compound; symmetry; system; theory; remark; formation energy [eV/atom]
Au2Na3Ag3Se4; Cm; -; RPBE; doubtful: it includes the strain energy of another functional's geometry; -0.38
HgZn3S2Se2; P3m1; -; DFT (PBEsol); -; -0.56
SiSn; P63mc; -; DFT (PBEsol); doubtful: it includes the strain energy of another functional's geometry; 0.16
hexagonal BAs; P6₃/mmc; -; PET-OMAD-S (machine-learned potential); -; 0.94
tetragonal InPb₂NbO₆; P4/mmm; -; r2SCAN meta-GGA; doubtful: it includes the strain energy of another functional's geometry; -1.92
rhombohedral InGaSe₂; R3m; -; r2SCAN+D3(BJ)-ATM; -; -0.65
PbSrSn2Se6; Imm2; -; r2SCAN meta-GGA; -; -0.69
trigonal BAlAsSb; P3m1; -; DFT (PBE); -; 0.04
trigonal MgCdZnO₃; P-3m1; P-3m1 site ordering, fraction of unlike pairs = 0%; SevenNet-l3i5 (machine-learned potential); -; -1.64
orthorhombic Cd₂SbTaAs₄; Pmm2; -; optB86b-vdW; -; 0.12
hexagonal Er₃Co₁₃C₂; P6/mmm; -; DFT (PBE); -; -0.16
trigonal MnCo₂; P-3m1; -; DFT (PBE); -; 0.10
rhombohedral NbSiC₂; R3m; -; DFT (PBE); -; 0.10
hexagonal Y₂F₃Cl₃; P-6m2; -; PET-MAD-S 1.6 (machine-learned potential); -; -3.14
monoclinic SrCr₂SiO₆; Cc; -; PBE+U; -; -2.73
Fe3Ag2Co3Ga2; P4mm; -; RPBE; doubtful: it includes the strain energy of another functional's geometry; 0.02
tetragonal Hg₂ClI; I4mm; -; r2SCAN meta-GGA; -; -0.54
hexagonal CuZnO₂; P-6m2; -; r2SCAN meta-GGA; doubtful; -1.05
trigonal RhSe₂; P-3m1; -; optB86b-vdW; doubtful: it includes the strain energy of another functional's geometry; -0.38
hexagonal NiAgIn; P6₃/mmc; -; DFT (PBE); -; 0.15
tetragonal SnCdO₂; P4/nmm; -; MACE-MPA-0 (machine-learned potential); doubtful: it includes the strain energy of another functional's geometry; -1.13
tetragonal RuCuTi₂; P4/mmm; -; TPSS; doubtful: it includes the strain energy of another functional's geometry; -0.38
orthorhombic CuTa; Cmcm; -; DFT (PBE); doubtful: it includes the strain energy of another functional's geometry; 0.13
cubic CdZn₃Se₄; P-43m; -; TPSS; doubtful: it includes the strain energy of another functional's geometry; -0.64
orthorhombic CaFe₂Te₄; Imma; -; MACE-MPA-0 (machine-learned potential); doubtful: it relaxed to a cell whose proportions differ from the given one's by over 8%; -0.26
cubic TaAs; Fm-3m; -; PET-OMat-S (machine-learned potential); -; 0.04
monoclinic CoRuNi₂Ge₄; Pm; -; r2SCAN meta-GGA; doubtful: it includes the strain energy of another functional's geometry; -0.22
orthorhombic Hf₃SiO₄; Imm2; -; DFT-LDA; doubtful: it includes the strain energy of another functional's geometry; -2.38
monoclinic Cd₄S₃Se; C2/m; -; r2SCAN meta-GGA; -; -0.69
Cd2HgZnSe4; Cm; -; PET-OMat-S (machine-learned potential); -; -0.45
tetragonal Ba₂GaSbO₆; P4/mmm; -; DFT (PBE); -; -2.10
MoIr; R-3m; -; rSCAN; -; -0.12